r²SCAN+rVV10 run on Ca₂CoOsO₆ (R-3) finished: density = 6.27 g/cm³, cohesive energy = 5.64 eV/atom, states at Fermi level = 0.515 per eV per atom
r²SCAN+rVV10 run on CsH (Cmcm) finished: density = 3.95 g/cm³, energy above competing phases = 16 meV/atom, cohesive energy = 1.84 eV/atom; vs observed: CsH (Fm-3m): cohesive energy = 82 kcal/mol, or 1.78 eV per atom; CsH (cubic, Fm-3m): density = 3.42 g/cm³ (298 K)
r²SCAN+U+rVV10 run on CdFeI₄ (I-4) finished: density = 4.78 g/cm³, energy above competing phases = 39 meV/atom
DFT-r2SCAN run on AgOsF₆ (P4₂/mcm) finished: density = 6.00 g/cm³, energy above competing phases = -82 meV/atom, cohesive energy = 3.89 eV/atom
DFT-PBE run on Tm₂Mg₃S₅ (R-3m) finished: density = 5.04 g/cm³, energy above competing phases = 74 meV/atom, states at Fermi level = 0.27 per eV per atom
DFT-r2SCAN run on Tm3Pt (Pnma) finished: density = 11.21 g/cm³, states at Fermi level = 0.949 per eV per atom
DFT-r2SCAN run on KInAt4 (I222) finished: density = 5.35 g/cm³, energy above competing phases = -30 meV/atom
r²SCAN+rVV10 run on Cu₂Hg₃S₂Cl₆ (P-1) finished: density = 5.07 g/cm³, energy above competing phases = 55 meV/atom, cohesive energy = 2.50 eV/atom